Calculated properties

r²SCAN run on 4H-SiC, Si self-interstitial (Si_i), 4H polytype, charge -2, C1 symmetry, local vibrational mode: the 4th highest of 4 found about its light atoms, mostly of atoms other than the defect's Si, in a phonon gap (remark: its lab check passed, but had no case like this; further local modes may be missing) finished: change in harmonic wavenumber when the defect's silicon-28 atom is replaced by silicon-30 = -1.1 cm^-1